PBEsol on rescaled r²SCAN geometries (VASP) predicts that interstitial Au at the (111) extrinsic stacking fault in Si [Fd$\bar{3}$m] (charge +1, relative to its lowest site in the bulk) (remark: not checked against measurements) has a site energy ΔE for 6-fold Si coordination, 1.7 Å from the central plane of the planar defect of -0.133 eV.
r²SCAN (VASP) predicts that H occupying an interstitial site at a (4,1) stacking fault lying in the (0001) plane of SiC [P6$_3$mc] (4H polytype, Zhdanov numbers counted towards the Si face, charge +1, relative to its lowest site in the bulk on the polar fault's lower-energy side) (remark: not checked against measurements; uncertain by about 0.005 eV from the potential step across the fault) has a defect site energy at a distance of 0.8 Å from the central plane of the fault in the cation-face direction (coordination: 1 C) of 0.116 eV, a site energy E$_{site}$ for a position adjacent to 1 C and offset 1.0 Å from the middle of the fault toward the anion-polar face of 0.078 eV, a defect site energy at a distance of 1.6 Å from the central plane of the fault in the cation-face direction (coordination: 1 C) of 0.141 eV, a site energy E$_{site}$ for a position adjacent to 1 C and offset 1.7 Å from the middle of the fault toward the anion-polar face of 0.059 eV, a site energy E$_{site}$ for a position adjacent to 1 C and offset 3.5 Å from the middle of the fault toward the anion-polar face of 0.003 eV and a site energy E$_{site}$ for a position adjacent to 1 C and offset 4.2 Å from the middle of the fault toward the anion-polar face of 0.031 eV.
PBEsol on rescaled r²SCAN geometries (VASP) gives Hf_Ge at the (111) intrinsic stacking fault in Ge [Fd$\bar{3}$m] (charge 0, relative to its site in the bulk) (remark: not checked against measurements) a segregation energy in a hexagonally stacked layer 0.4 Å from the fault centre of -0.240 eV and a segregation energy in a hexagonally stacked layer 2.9 Å from the fault centre of -0.177 eV.
PBEsol on rescaled r²SCAN geometries (VASP) gives Re_Al at the (111) intrinsic stacking fault in Al [Fm$\bar{3}$m] (relative to its site in the bulk) (remark: not checked against measurements; the reference site may not be converged) a segregation energy in a hexagonally stacked layer 1.2 Å from the fault centre of 0.079 eV, a site energy ΔE in a cubic (ABC) stacking environment, 3.5 Å from the central plane of the planar defect of 0.145 eV and a site energy ΔE in a cubic (ABC) stacking environment, 5.8 Å from the central plane of the planar defect of -0.096 eV.
r²SCAN (VASP) predicts that Bi_As at the (111) intrinsic stacking fault in GaAs [F$\bar{4}$3m] (charge 0, relative to its site in the bulk) (remark: not checked against measurements) has a site energy at 0.4 Å from the fault center toward the anion face (hexagonal stacking) of -0.036 eV, an E$_{site}$ at d = 2.9 Å from the fault center (cation-face side, hexagonal layer) of -0.028 eV, a relative energy of the site in a cubic-stacked layer 3.7 Å from the fault centre towards the anion-terminated face of -0.006 eV and a relative energy of the site in a cubic-stacked layer 10.2 Å from the fault centre towards the anion-terminated face of 0.000 eV.